{"formula": "pristine Pt(111)", "case": "one impact of a neutral 14.3 eV Xe atom, incident at 45° from the normal, on a line that passes 1.37 Å from Pt at the top and 0.74 Å from Pt at the top, slab at 0 K, depths below the host's highest atom, negative above it", "xc": "r²SCAN molecular dynamics", "remark": "one trajectory, not a mean", "kinetic energy of the slab (at 1.3 fs) [eV]": 0.00, "kinetic energy of the slab (at 16.5 fs) [eV]": 0.00, "kinetic energy of the slab (at 30.6 fs) [eV]": 0.00, "kinetic energy of the slab (at 44.8 fs) [eV]": 0.00, "kinetic energy of the slab (at 59 fs) [eV]": 0.00, "kinetic energy of the slab (at 73.7 fs) [eV]": 0.13}
{"formula": "pristine Ru(0001)", "case": "one impact of a neutral 35 eV Ar atom, incident along the normal, aimed at a point 0.1 Å from the middle of the widest gap between the top atoms, on a line that passes 1.46 Å from Ru at the top and 1.58 Å from Ru at the top, slab at 0 K, depths below the host's highest atom, negative above it", "xc": "r²SCAN molecular dynamics", "remark": "one trajectory, not a mean", "kinetic energy of the slab (at 41 fs) [eV]": 17.11, "kinetic energy of the slab (at 107.2 fs) [eV]": 8.79, "kinetic energy of the slab (at 129.7 fs) [eV]": 8.73, "kinetic energy of the slab (at 150.2 fs) [eV]": 10.92, "kinetic energy of the slab (at 189.5 fs) [eV]": 6.58, "kinetic energy of the slab (at 232.4 fs) [eV]": 3.91}
{"formula": "pristine W(100)", "case": "one impact of a neutral 15 eV He atom, incident along the normal, on a line that passes 0.42 Å from W at the top and 1.76 Å from W 1.5 Å below the top, slab at 0 K, depths below the host's highest atom, negative above it", "xc": "r²SCAN molecular dynamics", "remark": "one trajectory, not a mean", "kinetic energy of the slab (at 14.7 fs) [eV]": 0.92, "kinetic energy of the slab (at 17.3 fs) [eV]": 0.93, "kinetic energy of the slab (at 19.8 fs) [eV]": 0.92, "kinetic energy of the slab (at 22.3 fs) [eV]": 0.90, "kinetic energy of the slab (at 24.8 fs) [eV]": 0.87, "kinetic energy of the slab (at 27.3 fs) [eV]": 0.83}
{"formula": "Si(100)-(2×1), with one Cl on each dimer atom", "case": "one impact of a neutral 50 eV Ar atom, incident along the normal, on a line that passes 0.51 Å from Cl 1.9 Å above the top and 0.27 Å from Si at the top, slab at 0 K, depths below the host's highest atom, negative above it", "xc": "r²SCAN molecular dynamics", "remark": "one trajectory, not a mean", "kinetic energy of the slab (at 37.6 fs) [eV]": 36.86, "kinetic energy of the slab (at 62.5 fs) [eV]": 32.48, "kinetic energy of the slab (at 142.2 fs) [eV]": 11.70, "kinetic energy of the slab (at 208.2 fs) [eV]": 12.75, "kinetic energy of the slab (at 250.2 fs) [eV]": 14.94, "kinetic energy of the slab (at 292 fs) [eV]": 15.39}
{"formula": "graphite (0001) substrate", "case": "one impact of a neutral 42 eV Ar atom, incident along the normal, aimed at a point 0.1 Å from the middle of the widest gap between the top atoms, on a line that passes 1.32 Å from C at the top and 1.36 Å from C at the top, slab at 0 K, depths below the host's highest atom, negative above it", "xc": "r²SCAN molecular dynamics", "remark": "the total energy wasn't well conserved; one trajectory, not a mean", "kinetic energy of the slab (at 0.9 fs) [eV]": 0.00, "kinetic energy of the slab (at 5.5 fs) [eV]": 0.00, "kinetic energy of the slab (at 10.1 fs) [eV]": 0.06, "kinetic energy of the slab (at 15.2 fs) [eV]": 1.57, "kinetic energy of the slab (at 17.7 fs) [eV]": 4.08, "kinetic energy of the slab (at 24.9 fs) [eV]": 14.59}
{"formula": "pristine Cu(111)", "case": "one impact of a neutral 5 eV F atom, incident along the normal, aimed at a point 0.1 Å from the highest Cu atom, on a line that passes 0.10 Å from Cu at the top and 1.36 Å from Cu 2.1 Å below the top, slab at 0 K, depths below the host's highest atom, negative above it", "xc": "r²SCAN molecular dynamics", "remark": "the total energy wasn't well conserved; one trajectory, not a mean", "kinetic energy of the slab (at 54.6 fs) [eV]": 2.12, "kinetic energy of the slab (at 70.7 fs) [eV]": 2.50, "kinetic energy of the slab (at 113.4 fs) [eV]": 1.97}
{"formula": "rearranged form of amorphous SiO2 with F", "case": "one impact of a neutral 25 eV H atom, incident along the normal, aimed at a point 0.1 Å from the highest Si atom, on a line that passes 0.89 Å from F 0.8 Å above the top and 0.10 Å from Si 0.4 Å below the top, slab at 0 K, depths below the host's highest atom, negative above it", "xc": "r²SCAN molecular dynamics", "remark": "one trajectory, not a mean; a learned potential made the glass", "kinetic energy of the slab (at 0.1 fs) [eV]": 0.00, "kinetic energy of the slab (at 1 fs) [eV]": 0.00, "kinetic energy of the slab (at 2 fs) [eV]": 0.00, "kinetic energy of the slab (at 2.9 fs) [eV]": 0.00, "kinetic energy of the slab (at 3.8 fs) [eV]": 0.03, "kinetic energy of the slab (at 4.9 fs) [eV]": 0.27}
{"formula": "fluorinated (1̄11)-oriented surface of monoclinic-phase HfO₂ with fluorine at 18.3 atoms per square nanometre", "case": "one impact of a neutral 25 eV Ar atom, incident along the normal, on a line that passes 1.14 Å from F 1.0 Å above the top and 1.30 Å from Hf 0.5 Å below the top, slab at 0 K, depths below the host's highest atom, negative above it", "xc": "r²SCAN molecular dynamics", "remark": "one trajectory, not a mean", "kinetic energy of the slab (at 37.3 fs) [eV]": 6.66, "kinetic energy of the slab (at 56.1 fs) [eV]": 10.16, "kinetic energy of the slab (at 98.1 fs) [eV]": 7.93, "kinetic energy of the slab (at 116.1 fs) [eV]": 9.39, "kinetic energy of the slab (at 134.1 fs) [eV]": 9.24, "kinetic energy of the slab (at 170.1 fs) [eV]": 9.86}
{"formula": "single-layer MoS₂", "case": "one impact of a neutral 25 eV Ar atom, incident along the normal, on a line that passes 1.44 Å from S at the top and 1.89 Å from S at the top, slab at 0 K, depths below the host's highest atom, negative above it", "xc": "r²SCAN molecular dynamics", "remark": "one trajectory, not a mean", "kinetic energy of the slab (at 1.2 fs) [eV]": 0.00, "kinetic energy of the slab (at 7.1 fs) [eV]": 0.00, "kinetic energy of the slab (at 13.1 fs) [eV]": 0.01, "kinetic energy of the slab (at 19.2 fs) [eV]": 0.20, "kinetic energy of the slab (at 26.3 fs) [eV]": 1.73, "kinetic energy of the slab (at 38.3 fs) [eV]": 4.61}
{"formula": "clean Si₀.₅Ge₀.₅(100) with the p(2×2) buckled-dimer reconstruction", "case": "one impact of a neutral 50 eV Ar atom, incident at 75° from the normal, on a line that passes 1.98 Å from Ge at the top and 1.95 Å from Si 0.9 Å below the top, slab at 0 K, depths below the host's highest atom, negative above it", "xc": "r²SCAN molecular dynamics", "remark": "one trajectory, not a mean", "kinetic energy of the slab (at 0.8 fs) [eV]": 0.00, "kinetic energy of the slab (at 5 fs) [eV]": 0.00, "kinetic energy of the slab (at 9.2 fs) [eV]": 0.00, "kinetic energy of the slab (at 13.4 fs) [eV]": 0.01, "kinetic energy of the slab (at 17.7 fs) [eV]": 0.07, "kinetic energy of the slab (at 22 fs) [eV]": 0.27}
{"formula": "pristine Mo(110)", "case": "one impact of a neutral 25 eV Ar atom, incident along the normal, aimed at a point 0.1 Å from the middle of the widest gap between the top atoms, on a line that passes 1.56 Å from Mo at the top and 1.72 Å from Mo at the top, slab at 0 K, depths below the host's highest atom, negative above it", "xc": "r²SCAN molecular dynamics", "remark": "one trajectory, not a mean", "kinetic energy of the slab (at 489.8 fs) [eV]": 5.98}